DFT results

[DFT (PBEsol)] hexagonal Ba3BiNa3P2 [P-6], shear strain of +1.8% between the [0001] and [11-20] directions: mean distance to the closest neighbouring atom = 3.144 Å, shortest bond length from P to its first coordination sphere = 3.028 Å, longest center-to-vertex distance in the P coordination polyhedron = 3.388 Å